DFT results

According to DFT (r2SCAN), TiAl5 in Cm has a density ρ of 3.165 g/cm^3, a nearest-neighbor distance averaged over all atoms of 2.752 Å, a unit-cell parameter a of 10.27 Å, a unit-cell parameter b of 2.910 Å, a lattice parameter c of 6.622 Å and a conventional unit cell angle β of 104.3 °. At the DFT (r2SCAN) level, Ta2VMoGa2 in P-4m2 shows a density ρ of 11.46 g/cm^3, a nearest-neighbor distance averaged over all atoms of 2.606 Å, a unit-cell parameter a of 3.612 Å, a lattice parameter c of 7.197 Å and a Ta-site bond length averaged over the 5 nearest neighbours of 2.659 Å. At the DFT (r2SCAN) level, Ir5In in P-62m shows a density ρ of 19.54 g/cm^3, a nearest-neighbor distance averaged over all atoms of 2.700 Å, a unit-cell parameter a of 4.833 Å, a lattice parameter c of 4.520 Å and an Ir-site bond length averaged over the 12 nearest neighbours of 2.778 Å. At the DFT (r2SCAN) level, Lu6In2O in Fm-3m shows a density ρ of 10.33 g/cm^3, a nearest-neighbor distance averaged over all atoms of 2.565 Å, a unit-cell parameter a of 9.410 Å and a mean first-shell distance ⟨R⟩ for the Lu site of 2.348 Å. According to DFT (r2SCAN), Mg5ZnS3Se3 in R3 has a density ρ of 3.016 g/cm^3, a nearest-neighbor distance averaged over all atoms of 2.453 Å, a unit-cell parameter a of 7.070 Å, a lattice parameter c of 19.84 Å and a Mg-site bond length averaged over the 4 nearest neighbours of 2.513 Å. At the DFT (PBEsol) level, Li4BaBi2 in R-3m shows a density ρ of 5.485 g/cm^3, a nearest-neighbor distance averaged over all atoms of 2.940 Å, a unit-cell parameter a of 4.821 Å, a lattice parameter c of 26.31 Å and a Bi-site bond length averaged over the 7 nearest neighbours of 2.934 Å. At the DFT (PBEsol) level, Sc4Pd3PtBi4 in P-43m shows a density ρ of 9.562 g/cm^3, a nearest-neighbor distance averaged over all atoms of 2.765 Å, a unit-cell parameter a of 6.429 Å and a Sc-site bond length averaged over the 4 nearest neighbours of 2.784 Å. At the rVV10 level, BiSb3S6 in Pm shows a density ρ of 4.904 g/cm^3, a nearest-neighbor distance averaged over all atoms of 2.659 Å, a unit-cell parameter a of 7.075 Å, a unit-cell parameter b of 3.982 Å, a lattice parameter c of 9.516 Å and a conventional unit cell angle β of 104.5 °. According to DFT (r2SCAN), NaMgLa2 in Pmm2 has a density ρ of 4.119 g/cm^3, a nearest-neighbor distance averaged over all atoms of 3.462 Å, a unit-cell parameter a of 3.583 Å, a unit-cell parameter b of 4.933 Å, a lattice parameter c of 7.415 Å and a Na-site bond length averaged over the 12 nearest neighbours of 3.646 Å. According to DFT (r2SCAN), full-Heusler MnCo2Ge (-4.5% biaxial strain parallel to (001)) has a density ρ of 9.197 g/cm^3, a nearest-neighbor distance averaged over all atoms of 2.438 Å, a d_min(Co–first shell) of 2.438 Å, a longest Co–neighbour distance in the first coordination sphere of 2.438 Å and a (001) out-of-plane strain of 5.773 %. At the DFT (r2SCAN) level, Zr4Al7B in P-6m2 shows a density ρ of 4.545 g/cm^3, a nearest-neighbor distance averaged over all atoms of 2.508 Å, a unit-cell parameter a of 8.356 Å, a lattice parameter c of 3.411 Å, an average distance between B and its 3 nearest neighbours of 2.227 Å and an average distance between Al and its 3 nearest neighbours of 2.443 Å. According to DFT (PBEsol), TaRhCo in P6_3/mmc has a density ρ of 14.06 g/cm^3, a nearest-neighbor distance averaged over all atoms of 2.499 Å, a unit-cell parameter a of 4.217 Å, a lattice parameter c of 5.259 Å and a Rh-site bond length averaged over the 14 nearest neighbours of 2.747 Å.